rev-vdW-DF2 on r²SCAN+rVV10 geometries gives one Ru atom on free-standing pristine monolayer 1H-MoS2 (remark: not checked against measurements; assumes that the spin changes freely) a barrier to pass through the sheet from where it lands of 3.08 eV.
rev-vdW-DF2 on r²SCAN+rVV10 geometries predicts that single Y atom on freestanding pristine monolayer 1T-SnS2 (remark: not checked against measurements; a lower path may be missing; a trap on the path costs more to leave) has a barrier to pass through the sheet from where it lands of 1.80 eV.
rev-vdW-DF2 on r²SCAN+rVV10 geometries gives single V adatom on a free-standing pristine 1H-WS2 monolayer (remark: not checked against measurements; assumes that the spin changes freely) a barrier to pass through the sheet from where it lands of 2.79 eV.
rev-vdW-DF2 on r²SCAN+rVV10 geometries predicts that one Rh atom on suspended single-layer 1H-WS2 containing one W vacancy (remark: not checked against measurements; a trap on the path costs more to leave; leaving the opening costs more) has a barrier to pass through the sheet from where it lands of 0.03 eV.
r²SCAN+rVV10 on rev-vdW-DF2 geometries predicts that single Cu atom on freestanding 1H-NbS2 monolayer with one S vacancy in the top S layer (remark: not checked against measurements; noisy, as this method makes the sheet falsely magnetic) has a barrier to pass through the sheet from where it lands (from above) of 2.24 eV and a barrier to pass through the sheet from where it lands (from below) of 2.35 eV.
RPBE on r²SCAN+rVV10 geometries predicts that one Zn atom on free-standing monolayer 1T-PtS2 with two S vacancies, one in each face and as close as they can be (remark: not checked against measurements; the empty opening is metastable; a trap on the path costs more to leave) has a barrier to pass through the sheet from where it lands of 1.07 eV.
RPBE on r²SCAN+rVV10 geometries gives single Sr adatom on a free-standing pristine 1H-MoS2 monolayer (remark: not checked against measurements; assumes that the spin changes freely) a barrier to pass through the sheet from where it lands of 6.94 eV.
r²SCAN+rVV10 gives single rhenium adatom on a suspended pristine graphene membrane (remark: not checked against measurements; assumes that the spin changes freely) a barrier to pass through the sheet from where it lands of 5.70 eV.
r²SCAN+rVV10 gives one Sb atom on free-standing pristine monolayer InSe (remark: not checked against measurements; assumes that the spin changes freely) a barrier to pass through the sheet from where it lands of 1.19 eV.
rev-vdW-DF2 gives one Ta atom on free-standing monolayer 1H-TaS2 with one Ta vacancy (remark: not checked against measurements; the atom falls into the opening, which then holds it; a hop in from further out wasn't calculated; leaving the opening costs more) a barrier to pass through the sheet from where it lands of 0.00 eV.
r²SCAN+rVV10 predicts that Mg single atom on suspended monolayer h-BN containing a four-atom vacancy cluster (B + 3 nearest neighbours) (remark: not checked against measurements; assumes that the spin changes freely) has a barrier to pass through the sheet from where it lands of 0.48 eV.
rev-vdW-DF2 on r²SCAN+rVV10 geometries gives single Pt adatom on a free-standing pristine 1H-MoTe2 monolayer (remark: not checked against measurements; a trap on the path costs more to leave) a barrier to pass through the sheet from where it lands of 0.87 eV.
RPBE on r²SCAN+rVV10 geometries predicts that one Ir atom on free-standing monolayer 1H-MoS2 with one S vacancy in the upper face, at 4% biaxial tension (remark: not checked against measurements; leaving the opening costs more) has a barrier to pass through the sheet from where it lands (from above) of 2.62 eV and a barrier to pass through the sheet from where it lands (from below) of 2.62 eV.
RPBE on r²SCAN+rVV10 geometries predicts that one Ta atom on free-standing monolayer 1T-TiS2 with one S vacancy in the upper face (remark: not checked against measurements; the atom pulls one of the sheet's from its place; a trap on the path costs more to leave; from below, a trap on the path costs more to leave; assumes that the spin changes freely) has a barrier to pass through the sheet from where it lands (from above) of 1.32 eV and a barrier to pass through the sheet from where it lands (from below) of 0.98 eV.
RPBE on r²SCAN+rVV10 geometries gives one K atom on suspended single-layer 1H-MoSe2 containing one Mo vacancy (remark: not checked against measurements; assumes that the spin changes freely) a barrier to pass through the sheet from where it lands of 2.58 eV.
r²SCAN+rVV10 gives one W atom on free-standing pristine monolayer InSe (remark: not checked against measurements; a trap on the path costs more to leave) a barrier to pass through the sheet from where it lands of 0.16 eV.